First-principles data

According to rev-vdW-DF2//r2SCAN+rVV10, the etch reaction 1/2 Al2O3(s) + 3 Hacnac(g) → Al(acnac)3(g) + 1.5 H2O(g) (acnac = 4-iminopent-2-en-2-olate) of bulk Al2O3 (R-3c) (remark: only r2SCAN+rVV10 has a lab check's verdict) has an overall reaction energy per atom removed of 0.47 eV.
According to DD-RSH-CAM, Pᵢ in zinc-blende AlAs (remark: the guest may have taken a host atom's site; this charge state isn't settled) has a distance from the P atom to its nearest neighbour, As (charge +2) of 2.32 Å.
According to rev-vdW-DF2, the surface reaction B2_ads → 2 B_ads at the Al/Rh-terminated (110) surface of RhAl (remark: this method missed its lab check; the barrier may be too low, as DFT didn't follow the whole path) has an activation barrier from the adsorbed reactant of 0.79 eV.
At the a collision-limit estimate on r2SCAN-D4//PBE0-D3(BJ) level, the gas-phase reaction [Ti(OMe)4]2 → 2 Ti(OMe)4 (remark: not checked against measurements) shows a log10 of an upper bound on the high-pressure rate constant in s⁻¹ (200 °C) of 10.3, a log10 of an upper bound on the high-pressure rate constant in s⁻¹ (300 °C) of 11.9 and a log10 of an upper bound on the high-pressure rate constant in s⁻¹ (400 °C) of 13.0.
At the transition-state theory on rev-vdW-DF2//r2SCAN+rVV10 level, the etch step (*Si)2(*SiH)SiF + HF(g) → (*Si)(*SiH)SiF2 + *SiH (HF breaking the Si-Si back bond; biaxially strained by -2%) on Si(100)-(2×1):H with one H per dimer atom (1.14 nm² cell) (remark: r2SCAN+rVV10 missed its lab check on barriers) shows a log10 of the rate of crossing the barrier in s⁻¹ (from the gas at 1 Torr, per free site, 25 °C) of -15.3, a log10 of the rate of crossing the barrier in s⁻¹ (from the gas at 1 Torr, per free site, 250 °C) of -7.4, a log10 of the rate of crossing the barrier in s⁻¹ (from the gas at 1 Torr, per free site, 600 °C) of -3.1, a log10 of the rate constant of crossing the barrier in s⁻¹ (from the adsorbed state, 25 °C) of -10.7, a log10 of the rate constant of crossing the barrier in s⁻¹ (from the adsorbed state, 250 °C) of -0.7 and a log10 of the rate constant of crossing the barrier in s⁻¹ (from the adsorbed state, 600 °C) of 4.6.
According to HSE06 on r2SCAN geometries, an interstitial Ca atom in normal-density a-SiO₂ generated by bond switching (charge +2, Fermi level at mid-gap, mean over cells' lowest sites) (remark: not checked against measurements; the glass is a bond-switching model) has a solution energy (against a free Ca atom) of -4.08 eV.
At the RPBE on rescaled r2SCAN geometries level, a free-standing 1.78 nm thick (10-10) film of TaN (P-6m2) (14 atomic layers, unlike faces with the top one Ta-terminated) (remark: this method missed its lab check on elements' work functions) shows a work function (mean of the top and bottom faces) of 5.21 eV.
According to HSE06-D3(BJ)//r2SCAN+rVV10, the reaction SiHCl(g) → SiHCl* (addition to dangling bonds; the Si atom bridges the two sites) at two neighbouring atoms of a step's edge (bare C and bare C) on 4H-SiC(0001) with bilayer-height steps and H termination away from the reaction site (2.62 nm² cell) (remark: r2SCAN+rVV10 missed its lab check on barriers; a spin crossing wasn't calculated) has an activation barrier (from the adsorbed state) of 0.04 eV, a transition-state energy (relative to the separated reactants) of -3.58 eV and a reverse barrier of 0.31 eV.
According to HSE06-D3(BJ)//r2SCAN+rVV10, the reaction SiH2Cl2(g) → SiHCl2* + H* (dissociative adsorption) at the two atoms of one dimer (bare Ge and bare Ge) on adsorbate-free Ge(001)-(2×1) strained biaxially by +1.5% in the surface plane (2.64 nm² cell) (remark: r2SCAN+rVV10 missed its lab check on barriers) has an activation barrier (from the adsorbed state) of 0.58 eV, a transition-state energy (relative to the separated reactants) of -0.04 eV, a reverse barrier of 1.76 eV and an overall barrier (largest rise from any state to a later one) of 0.58 eV.
At the r2SCAN+rVV10 level, Mo_5 adsorbed on O-for-N substituted TiN(111) (the next N layer fully replaced by O) (lowest flat-lying form) (remark: the program warned about an electronic state; an idealized termination) shows a shortest Mo-Mo distance within the cluster of 2.09 Å, a shortest distance to a surface O atom of 1.98 Å, a net Bader charge on the cluster of 2.25 e, a net Hirshfeld spin moment on the cluster of 0.8 μB and an adhesion energy against the free cluster frozen in this shape (positive if bound) of 7.46 eV.
At the r2SCAN + harmonic transition-state theory level, a dangling bond on a Ga atom back-bonded to two As and one O, near the interface between Al₂O₃ and GaAs(001) terminated by Ga (0.8 Å into the GaAs from interface 1, the upper cation-terminated (001) face of GaAs against Al2O3, total charge -1, reaction: Ga-H + H in a bond of the channel → bare Ga + H2) (remark: one path at one site in one model; the H2 is bound to the site; an end point may not be fully relaxed; the path dips below its start; only H's modes are counted; no tunnelling; not checked against measurements) shows a kinetic isotope effect on the forward rate, hydrogen over deuterium (at 125 °C) of 0.8 and a kinetic isotope effect on the forward rate, hydrogen over deuterium (at 400 °C) of 0.9.
According to DFT-r2SCAN, an O atom (bonded to 1 In and 2 Zn; 2.26 Å from the defect) at an O vacancy holding two H (charge +2; as one H on metal and a hydroxyl; the missing O was bonded to 4 In; nearest metals In at 1.9 Å, In at 2.2 Å, In at 2.3 Å, In at 2.3 Å and Zn at 3.5 Å) in indium zinc oxide (amorphous, 1 In per 1 Zn) (remark: such values missed their lab check; a learned potential made the glass) has a quadrupole coupling C_Q of ¹⁷O of 3.86 MHz and a field-gradient asymmetry η of 0.18.
At the transition-state theory on r2SCAN+rVV10 level, the reaction Hf-O + H2O → Hf-OH + H-O of one molecule with one Hf-O bond in a-HfAl₂O₅ (at one 2.07 Å bond picked for a low transition state, with the attacked Hf bonded to 7 O, and the leaving O to 2 Al and 1 Hf at angles of 103° and 104° to the bond) (remark: not checked against measurements; a learned potential made the glass; other bonds change too; the search is unsure in glasses with a metal; the attacked bond doesn't fully break; includes a lasting rearrangement of the glass; no tunnelling or back reaction) shows a log10 of the rate per bond in s⁻¹ (in equilibrium with the gas at 1 bar, 400 °C) of 4.8 and a log10 of the rate per bond in s⁻¹ (in equilibrium with the gas at 1 bar, 900 °C) of 4.9.
At the DFT (LDA) level, the polar Pca2₁ phase of ZrO₂ with 6.25 cat.% Er and compensating vacancies on 1.56% of O sites ((001) film at -2% biaxial strain, one quasi-random Zr30Er2O63 cell, single domain, axis 1 the long one and 3 along the polarization as counted from fluorite) (remark: not checked against measurements; functionals disagree widely) shows a piezoelectric constant d33,f of a clamped film (along its normal) of -2.63 pm/V.
According to r2SCAN on HSE06 geometries, Mg_In in bixbyite In₂O₃ (charge 0, spin 1/2, on the In site with 6 O at a mean 2.19 Å, about C2 symmetry) (remark: a lower, rearranged state exists) has a net spin on all the In atoms of -0.02 electrons, a net spin on all the Mg atoms of -0.01 electrons and a net spin on all the O atoms of 1.03 electrons.
According to RPBE ΔSCF on r2SCAN+rVV10 geometries, a surface Ru atom (bonded to 6 Al and 4 Ru, and to Si of the adsorbate; 0.1 Å above the adsorbate-free surface's top heavy atom; one of 2 alike) beside reacted SiCl2 (split into ClSi (on Al and Ru) and Cl (on Al and Ru)) on clean RuAl(110) (coverage 1.00 per nm²) (remark: its lab check passed, but had no case like this; other products may be lower) has a core-level Ru 3d5/2 binding-energy shift (relative to the substrate's own line) of 0.14 eV.